First-principles data

B3LYP-D4/C-PCM run on first transition state in the aqueous cleavage of the Si-B bond of SiF3-BH3⁻ (a cluster model of boron-doped silicon) by HF, 3 further explicit waters, etchant at 1 mol/L, associative path; at this point: Si-F forms and H transfer finished: d(Si–B) for the bond to the leaving group = 1.987 Å, magnitude of the imaginary vibrational frequency = 150 cm^-1, bond-forming Si–F distance = 2.078 Å, ∠(forming bond, bond to LG) = 93 deg